P on O's site in rutile SnO2 (P42/mnm) (net spin 1 μB at charge +4 and 0 μB at charge +3) was studied in hybrid DFT (HSE06) (remark: it has rearranged away from the named sites; one charge is never the lowest (negative U); the same atoms are lower as another defect; an unsure charge correction), where its ΔQ in the one-dimensional configuration coordinate diagram (+4/+3) equals 1.54 amu^½ Å and its maximum displacement of any atom between the q = +4 and q = +3 geometries equals 0.09 Å.
Within DFT (r2SCAN), the 11 non-hydroxyl O atoms (those within 4 Å of the defect) at interstitial H (charge -1; as a hydroxyl; nearest metals Zn at 2.3 Å, Zn at 2.4 Å, Ga at 2.6 Å, Zn at 2.8 Å and Ga at 3.1 Å) in amorphous multicomponent oxide with In, Ga and Zn cations in a mole ratio of 1:2:1 (remark: not checked against measurements; a learned potential made the glass; metals trap two of the electrons, and in HSE06 such forms are almost never as stable as charge +1; without the cell's charged background, about 0.2 eV higher per unit of positive charge) is found to have an initial-state contribution to the mean oxygen 1s binding-energy shift from the same atoms in the absence of the defect of -0.12 eV.
the reactant complex of the gas-phase reaction Hf(CH3O)(MeCp)2(CH3) + HOSiH2OSiH2OH → Hf(OSiH2OSiH2OH)(MeCp)2(CH3) + CH3OH (singlet; path: proton relay through the neighboring OH; second reactant: a molecular model of a pair of neighbouring silanols; surface modeled: silica) was studied in r2SCAN-D4//ωB97X-D3(BJ) (remark: not checked against measurements), where its H<sub>rel</sub> (298 K, separated reactants as zero) equals -57.7 kJ mol⁻¹.
Within optB88-vdW//rev-vdW-DF2, the reaction Ru(Me-amd)2(CO)2* → Ru(Me-amd)2(CO)* + CO* on Ru(0001) precovered with 5.0 CH3 per nm² (1.59 nm² cell, Me-amd: N,N'-dimethylacetamidinate) (remark: the same calculation in rev-vdW-DF2 missed its lab check on clean surfaces' barriers; any barrier to entering the layer is left out) is found to have a TS energy vs. gas-phase reactant of -1.87 eV.
the transition state in the aqueous cleavage of the Si-O bond of Si(CH3)2-O in the ring Si(CH3)2O(SiH2O)2 (a cluster model of a low-k organosilicate) by H3PO4 (3 further explicit waters, etchant at 1 mol/L, direct path with no adduct; at this point: Si-O forms, Si-O breaks and 3 H transfers) was studied in B3LYP-D4/C-PCM, where its length of the Si–O bond to the leaving group equals 1.879 Å, its imaginary frequency magnitude equals 270 cm-1, its length of the forming Si–O bond equals 1.957 Å and its ∠(incoming group···central atom–leaving group) equals 172 deg.
Au on Ti's site in tetragonal SrTiO3 (I4/mcm) (charge -2, spin 1/2, about C1 symmetry, nucleus: Sr with 11 O at 2.55 to 2.91 Å, 3.4 Å from the atom with the most spin) was studied in PBEsol on HSE06 geometries (remark: this charge is never the stable one; some of the distortion may be the host's own), where its ⁸⁷Sr quadrupolar coupling constant C<sub>Q</sub> equals -13.9 MHz and its Voronoi atomic spin population ρ equals -0.001 electrons.
the reaction Al(N(CH3)2)(dmap)* → Al(dmap)* + N(CH3)2* on Al-terminated NiAl(100) (dmap: 1-dimethylamino-2-propoxide) was studied in rev-vdW-DF2, where its breaking Al-N bond distance at the TS equals 3.37 Å, its abs(ν<sub>imag</sub>) at the TS, rigid slab equals 112 cm-1 and its zero-point vibrational energy correction to the forward reaction barrier equals -0.07 eV.
A B<sub>Mg</sub>-Ti<sub>Mg</sub> pair in magnesia (MgO) (charge +2, spin 1/2, about C1 symmetry, nucleus: O with 1 Ti at 1.97 Å and 4 Mg at 2.03 to 2.12 Å, 1.97 Å from the atom with the most spin) was studied in r2SCAN on HSE06 geometries (remark: in a test radical the isotropic part was over 25% off the all-electron value), where its Fermi contact hyperfine coupling a<sub>iso</sub> of ¹⁷O equals 2.97 MHz and its axial component of the ¹⁷O hyperfine tensor, (A∥ − A<sub>iso</sub>)/2 equals -1.11 MHz.
Within r2SCAN-D4/SMD//B3LYP-D4 with no outer waters and a literature proton hydration energy, the aqueous equilibrium [Sn(C6H5N3)(H2O)3]²⁺ ⇌ [Sn(C6H5N3)(OH)(H2O)2]⁺ + H⁺ (ligand, in any protonation state: benzotriazole) (remark: the same calculation in ωB97M-V/SMD missed its lab check; the method's mean absolute error on like measurements is 4.0 log units) is found to have a pK_a at 25 °C of 0.5.
In on Hf's site next to S on O's site in monoclinic HfO2 (P21/c) (charge 0, spin 1/2, on the O site with 3 Hf at a mean 2.08 Å, about C1 symmetry, nucleus: Hf with 7 O at 2.07 to 2.24 Å and 1 S at 2.82 Å, 2.82 Å from the atom with the most spin) was studied in PBEsol on HSE06 geometries (remark: this charge is never the stable one; the isotropic part lacks core polarization), where its ¹⁷⁷Hf Fermi contact hyperfine interaction equals -10.2 MHz and its dipolar ¹⁷⁷Hf hyperfine coupling constant T (A∥ = a<sub>iso</sub> + 2T) equals 0.26 MHz.
Within PBEsol on HSE06 geometries, Ir on Zn's site in wurtzite ZnO (P63mc) (charge +2, spin 1/2, about Cs symmetry, nucleus: O with 1 Ir at 1.94 Å and 3 Zn at 2.01 to 2.10 Å, 1.94 Å from the atom with the most spin, mean of 2 alike) (remark: sensitive to the k-mesh) is found to have a Fermi contact hyperfine coupling a<sub>iso</sub> of ¹⁷O of -37.0 MHz, an axial component of the ¹⁷O hyperfine tensor, (A∥ − A<sub>iso</sub>)/2 of -15.6 MHz, an oxygen-17 quadrupole coupling constant (QCC) of -6.04 MHz and a Voronoi atomic spin population ρ of 0.096 electrons.
Within hybrid DFT (HSE06), a Sr<sub>Al</sub> center in Al<sub>3</sub>InAs<sub>4</sub> (P-43m) (alloy with ordered site occupancies) is found to have a nearest-neighbor Sr-As distance (charge state 0) of 2.89 Å, a distance of the Sr atom from the lattice site, charge 0 of 0.48 Å, a nearest-neighbor Sr-As distance (charge state -1) of 2.86 Å and a distance of the Sr atom from the lattice site, charge -1 of 0.08 Å.
A Cu<sub>Si</sub> center in beta-silicon carbide (3C polytype, charge +1, spin 1, about C3v symmetry, nucleus: Si with 4 C at 1.87 to 1.89 Å, 3.11 Å from the atom with the most spin, mean of 6 alike) was studied in DD-PBE0 on HSE06 geometries, where its Voronoi atomic spin population ρ equals 0.012 electrons.
Within HSE06 ΔSCF on r2SCAN+rVV10 geometries, a C atom (bonded to 3 H and C; one of 2 alike) of intact adsorbed iPrOH on bare α-Al2O3(0001) (coverage 0.73 per nm²) (remark: not checked against measurements) is found to have a C 1s BE shift relative to C bonded to 3 H and C in isolated gas-phase IPA, 2-atom average of -0.22 eV.
the reaction MoO(acac)2* → Mo(acac)2* + O* on Mo(111) (acac: acetylacetonate) was studied in RPBE//rev-vdW-DF2, where its energy barrier for the surface reaction from the adsorbed initial state equals 0.62 eV.
An O<sub>i</sub>-V<sub>Al</sub> pair in Al<sub>3</sub>Pt<sub>2</sub> (P-3m1) (one Al removed from the 2d site) was studied in LAK + defect scattering theory (remark: not checked against measurements; only metastable, as the same atoms are lower as a pair), where its orientationally averaged specific residual resistivity (dilute limit) equals 32.2 μΩ cm per at.%.
Within DFT (r2SCAN), an O atom (bonded to 3 Ga; 2.65 Å from the defect) at an O vacancy (charge 0; the missing O was bonded to 3 Ga; nearest metals Ga at 1.4 Å, Ga at 1.7 Å, Ga at 2.1 Å, Ga at 3.1 Å and Ga at 3.6 Å) in a-In-Ga-O (cation ratio In:Ga = 1:5) (remark: such values missed their lab check; a learned potential made the glass) is found to have a ¹⁷O quadrupolar coupling constant C_Q of 3.88 MHz and an asymmetry parameter η of the electric field gradient tensor of 0.84.
Within DFT (r2SCAN), an Au<sub>Al</sub> center in Al<sub>7</sub>ScN<sub>8</sub> (Cm) (ordered alloy, Wyckoff position 2a, coordinated by 4 N at an average distance of 1.91 Å) (remark: the spin is unsure) is found to have a no. of unpaired e⁻ (charge +1) of 1, a no. of unpaired e⁻ (charge -1) of 1, a no. of unpaired e⁻ (charge -2) of 0.0, an Au local moment for q = +1 (PAW sphere) of 0.21 μ_B and an Au local moment for q = -1 (PAW sphere) of 0.27 μ_B.
The reaction Si-O + CH3OH → Si-OCH3 + H-O of one molecule with one Si-O bond in amorphous silicon oxycarbide with 9% C and no H (modelled as Si42C10O64) (lowest found in a search over such bonds) was studied in r2SCAN+rVV10 (remark: this method missed its lab check on reaction energies; the glass is a bond-switching model), where its energy of the product minus that of the free molecule plus the empty glass equals -1.79 eV.
one N atom replacing one O atom in amorphous Ga-Zn oxide (Ga:Zn atomic ratio 1:2) (mean over sites, Fermi level at the conduction band minimum, against ½N<sub>2</sub> and ½O<sub>2</sub>) was studied in DD-PBE0 (remark: a learned potential made the glass; not checked against measurements, and a related check on crystals missed), where its formation energy in charge state +1 equals 6.55 eV and its formation energy in charge state -1 equals 3.01 eV.
A random O atom in low-density a-InGaZnO<sub>4</sub> model with ρ = 4.75 g·cm⁻³ (without defects) was studied in LAK with a full core hole on r2SCAN geometries (remark: such values missed their lab check; a learned potential made the glass), where its site-averaged O K-edge XANES onset energy (3 sites with 2 In, 1 Ga, and 1 Zn nearest neighbors, 0.25 Mb cross-section criterion, 1 eV broadening, energy scale aligned with the measured ZnO peak) equals 531.89 eV, its mean O K-edge leading-edge position at 0.25 Mb for the 4 sites with 2 In and 1 Zn in the first coordination shell (1 eV broadening, calibrated to the experimental ZnO peak position) equals 530.84 eV, its mean O K-edge leading-edge position at 0.25 Mb for the 6 sites with 1 In and 2 Ga in the first coordination shell (1 eV broadening, calibrated to the experimental ZnO peak position) equals 532.29 eV, its site-averaged O K-edge XANES onset energy (14 sites with 1 In, 1 Ga, and 1 Zn nearest neighbors, 0.25 Mb cross-section criterion, 1 eV broadening, energy scale aligned with the measured ZnO peak) equals 531.64 eV, its site-averaged O K-edge XANES onset energy (4 sites with 1 In, 1 Ga, and 2 Zn nearest neighbors, 0.25 Mb cross-section criterion, 1 eV broadening, energy scale aligned with the measured ZnO peak) equals 531.70 eV and its mean O K-edge leading-edge position at 0.25 Mb for the 4 sites with 1 In and 2 Zn in the first coordination shell (1 eV broadening, calibrated to the experimental ZnO peak position) equals 531.28 eV.
The etch reaction LaF3(s) + 2 CH3SH(g) → LaF(SCH3)2(g) + 2 HF(g) of LaF<sub>3</sub>(s) (P-3c1) was studied in HSE06-D3(BJ)//r2SCAN+rVV10 (remark: only r2SCAN+rVV10 has a lab check's verdict), where its overall reaction energy per atom removed equals 6.08 eV.
An In atom (with a share of the trapped electrons; neighbours O at 2.12, 2.18, 2.28 and 2.30 Å; nearest metal Zn at 2.86 Å; 1.71 Å from the defect) at an O vacancy with one H 2.4 Å away (charge -1; as H on metal; the missing O was bonded to 1 In and 3 Zn; the metals nearest to the vacant site are In at 1.7 Å, Zn at 1.8 Å, Zn at 2.0 Å, Zn at 2.3 Å and In at 3.3 Å) in a-In-Zn-O (cation ratio In:Zn = 1:3) was studied in DFT (r2SCAN) (remark: such values missed their lab check, which had only other elements; a learned potential made the glass; it may ionize in a larger cell; metals trap two of the electrons, and in HSE06 such forms are almost never as stable as charge +1), where its nuclear quadrupole interaction constant C_Q(¹¹⁵In) equals -250 MHz and its asymmetry parameter η of the electric field gradient tensor equals 0.89.
Within RPBE at r2SCAN's lattice, S on O's site next to interstitial O in β-Ga2O3 (C2/m) (charge 0, at a 3-fold site of O, Cs symmetry) is found to have an O-S bond distance at the defect site of 1.560 Å.
The recoil ejection of H from the surface of initially bare Ge(100), with buckled dimers (p(2×2)), then modified (added HF: 4.7 per nm²) (kick along the outward normal to the H atom, which has 1 H-Ge bond to the surface and lies 0.16 Å below the highest atom, 1.28 nm² cell at 0 K) was studied in DFT (r2SCAN), where its H–Ge bond length to the surface before the recoil equals 1.53 Å and its QTAIM charge of the kicked H atom prior to the kick equals -0.24 e.
Within r2SCAN ΔSCF on r2SCAN+rVV10 geometries, a surface Co atom (bonded to 9 Co, and to C of the adsorbate; 0.1 Å above the adsorbate-free surface's top heavy atom; one of 3 alike) beside reacted CF2 (split into CF (on Co) and F (on Co)) on clean Co(0001) surface (adsorbate coverage of 1.19 per nm²) (remark: its lab check passed, but had no case like this; other products may be lower; about the mean of a spin-split line) is found to have a Co 2p3/2 core-level shift with respect to the substrate line of 0.01 eV, an initial-state contribution to the Co 2p3/2 core-level shift relative to the substrate peak of -0.01 eV and a core-hole screening contribution to the Co 2p3/2 BE shift relative to the substrate signal of 0.02 eV.
Mg segregated at the Σ5 (310)[001] symmetric tilt grain boundary in fcc Ir (solute coverage of one atom per 0.94 nm²) was studied in DFT (PBEsol) (remark: only its sign in r2SCAN was checked against measurements), where its Δ(2γ_int) per solute atom in the Rice-Wang model, solute at its most stable site on either fracture surface (negative = embrittling) equals -1.12 eV.
A freestanding (101) thin film (t = 0.38 nm) of ditungsten nitride (W<sub>2</sub>N) (I4<sub>1</sub>/amd) (T = 300 K, J ∥ [010], thickness 6 atomic layers, W outermost on both faces, cuts 0.94 Å above the N/W layer beneath) was studied in RPBE on rescaled r2SCAN geometries (remark: not checked against measurements), where its ballistic conductance per unit width G/W equals 3.47 G₀/nm, its area-specific ballistic conductance G<sub>bal</sub>/A equals 0.708 ×10¹⁵ S/m², its ratio of ballistic conductance per cross-sectional area to that of the bulk equals 0.802 and its relative conductivity σ/σ<sub>bulk</sub> (constant-τ approximation, same τ for both) equals 0.369.
gaseous TeS (name: tellurium monosulfide) was studied in binary-encounter-Bethe (BEB) theory on G0W0 levels//ωB97X-D3(BJ) (remark: not checked against measurements), where its total ionization cross section at an incident electron energy of 70 eV equals 9.32 Å², its total ionization cross section at an incident electron energy of 100 eV equals 8.45 Å², its total ionization cross section at an incident electron energy of 200 eV equals 6.07 Å², its total ionization cross section at an incident electron energy of 500 eV equals 3.29 Å² and its total ionization cross section at an incident electron energy of 1000 eV equals 1.93 Å².
the reaction ZrCpCl3(g) + 23/3 SiH2Cl2(g) → ZrSi2(s) + 17/3 SiCl2(g) + 5/2 C2H4(g) + 5/3 H2(g) + 7 HCl(g) was studied in rev-vdW-DF2 (remark: this method missed its lab check, putting depositions too far uphill), where its ΔE<sub>rxn</sub> (electronic) equals 14.12 eV, its Gibbs reaction energy at 200 °C, all gases at 1 bar each equals 8.37 eV, its Gibbs reaction energy at 300 °C, all gases at 1 bar each equals 7.23 eV and its Gibbs reaction energy at 400 °C, all gases at 1 bar each equals 6.09 eV.
The etch step (*Ge)(*Si)Ge(OH)2 + H2O(g) + H2O(g) → (*Si)Ge(OH)3 + *GeH + H2O(g) (H2O breaking the Ge-Ge back bond, with a second H2O as the proton's relay; once the site has reacted with 1 H2O) on Si0.5Ge0.5(100)-(2×1), with one H on each dimer atom (at the Ge that starts bonded to O at 1.79, O at 1.80, Si at 2.40 and Ge at 2.44 Å, whose 2.44 Å bond breaks, 1.22 nm² cell) was studied in r2SCAN+rVV10 (remark: one random arrangement of the alloy), where its interatomic distance between the newly bonded Ge and O atoms in the product equals 1.79 Å and its interatomic distance between the newly bonded Ge and H atoms in the product equals 1.54 Å.
Within hybrid DFT (HSE06), a Be<sub>Ga</sub>-Be<sub>Ga</sub> pair in gallium(III) nitride (GaN) (charge -1, spin 1/2, about Cs symmetry, nucleus: Ga with 4 N at 1.95 Å, 5.13 Å from the atom with the most spin) is found to have a ⁶⁹Ga quadrupole coupling constant of -4.18 MHz, a η<sub>Q</sub> of 0.15, a Voronoi atomic spin population ρ of 0.002 electrons, an integrated p spin density inside the atomic PAW sphere of 0.002 electrons and an atomic d spin population ρ<sub>d</sub> (PAW sphere) of 0.001 electrons.